DFT results

With PBE, we obtain for antiperovskite Sc3BIn a density of states N(E) averaged over approximately EF ± 0.2 eV of 0.957 states/eV per atom, a Hill-averaged shear modulus GH of 54.90 GPa, a Hill Young's modulus EH of 133.4 GPa, a C11 of 160.9 GPa, a C12 of 36.54 GPa and a C44 of 50.51 GPa.
Calculations on Ni2GaBi (space group No. 31) (under uniaxial strain of +0.75% in the [001] direction) with PBE yield a density of states N(E) averaged over approximately EF ± 0.2 eV of 0.613 states/eV per atom, an E_strain of 0.270 meV atom⁻¹ and an applied uniaxial stress (σ > 0 for tension) of 0.530 GPa.
With revTPSS, we obtain for Ni2Ge (space group P63/mmc) (at 20 GPa) a density of states N(E) averaged over approximately EF ± 0.2 eV of 0.545 states/eV per atom.
Calculations on Pd3NiGeSi3 (space group No. 6) with PBEsol yield a density of states N(E) averaged over approximately EF ± 0.2 eV of 0.276 states/eV per atom.
Calculations on GaAs (space group No. 225) (at the lattice parameters of InAs) with rSCAN yield a density of states N(E) averaged over approximately EF ± 0.2 eV of 0.667 states/eV per atom and a mean carrier speed at the Fermi energy of 8.354 10⁵ m/s.
Calculations on LiAg2Al (space group P4/mmm) (+0.5% biaxial strain in the (001) plane) with PBE yield a density of states N(E) averaged over approximately EF ± 0.2 eV of 0.254 states/eV per atom, a mean carrier speed at the Fermi energy of 12.09 10⁵ m/s, an E_strain of 0.164 meV atom⁻¹ and a mean in-plane stress (negative in compression) of 0.597 GPa.
With PBEsol, we obtain for YSc2N3 (space group No. 164) (+2% (10-10) biaxial strain, out-of-plane dimension fixed) a density of states N(E) averaged over approximately EF ± 0.2 eV of 0.025 states/eV per atom, an E_strain of 13.90 meV atom⁻¹ and a mean in-plane stress (negative in compression) of 8.927 GPa.
Calculations on a nanosheet of VSnS2Se2 with PBE yield a density of states N(E) averaged over approximately EF ± 0.2 eV of 0.442 states/eV per atom.
Calculations on LiPdIn2 (space group No. 225) with PBE yield a density of states N(E) averaged over approximately EF ± 0.2 eV of 0.278 states/eV per atom and a mean carrier speed at the Fermi energy of 10.42 10⁵ m/s.
With r2SCAN, we obtain for ZnWO3 (space group No. 167) a density of states N(E) averaged over approximately EF ± 0.2 eV of 0.446 states/eV per atom.
Calculations on ordered Ta0.5Nb0.5C (space group No. 123) with PBE yield a density of states N(E) averaged over approximately EF ± 0.2 eV of 0.328 states/eV per atom and a mean carrier speed at the Fermi energy of 8.761 10⁵ m/s.
With r²SCAN+rVV10+SOC, we obtain for SrNbSbS6 (space group No. 149) (under uniaxial strain of -1.5% in the [0001] direction) (remark: doubtful) a density of states N(E) averaged over approximately EF ± 0.2 eV of 0.051 states/eV per atom.